orthorhombic Ti3WN4 [Cmm2, no. 35]
functional: PET-OMat-S (machine-learned potential)
frequency of the lowest Γ-point optical mode (negative values denote imaginary frequencies): 239.2 1/cm

hexagonal LiAgNaSb [P63mc, no. 186], biaxial ε∥ = +0.5%, (0001) plane
functional: HSE06
calculated smallest valence-to-conduction band gap at the same k-point: 0.374 eV
energy relative to the unstrained structure: 0.183 meV per atom
mean in-plane normal stress in the tension-positive convention: 0.430 GPa